{"compound": "VMoNi4", "space_group": "C2/m", "method": "PET-OMat-S (machine-learned potential)", "formation energy [eV per atom]": -0.2}
{"compound": "HfSeTe", "space_group": "P3m1", "system": "2D slab, 1 layer", "method": "PBE+D3(BJ)", "formation energy [eV per atom]": -1.0}
{"compound": "Al10As4PSb5", "space_group": "P1", "method": "DFT (PBEsol)", "formation energy [eV per atom]": -0.3}
{"compound": "InW3", "space_group": "Fm-3m", "method": "PET-MAD-S 1.6 (machine-learned potential)", "formation energy [eV per atom]": 0.6}
{"compound": "AlCHfNb", "space_group": "P-3m1", "method": "DFT (PBEsol)", "remark": "doubtful: it includes the strain energy of another functional's geometry", "formation energy [eV per atom]": -0.7}
{"compound": "AlGa3In2N6", "space_group": "P31m", "method": "MACE-MPA-0 (machine-learned potential)", "formation energy [eV per atom]": -0.5}
{"compound": "Ca2GaO6Ta", "space_group": "I4/m", "method": "DFT (PBEsol)", "formation energy [eV per atom]": -2.9}
{"compound": "Al3GaIn8P12", "space_group": "P1", "method": "r2SCAN meta-GGA", "remark": "doubtful: it includes the strain energy of another functional's geometry", "formation energy [eV per atom]": -0.5}
{"compound": "ordered InBr0.5I0.5", "space_group": "C2/m", "method": "PET-OMat-S (machine-learned potential)", "formation energy [eV per atom]": -0.7}
{"compound": "Ge6STe5", "system": "2D slab", "method": "PW91", "formation energy [eV per atom]": -0.1}
{"compound": "CuPt-ordered InGaSb2", "space_group": "R3m", "method": "DFT (PBEsol)", "remark": "doubtful: it includes the strain energy of another functional's geometry", "formation energy [eV per atom]": -0.1}
{"compound": "AsIRh", "space_group": "P3m1", "system": "2D slab, 1 layer", "method": "DFT (PBEsol)", "remark": "doubtful: it includes the strain energy of another functional's geometry", "formation energy [eV per atom]": -0.2}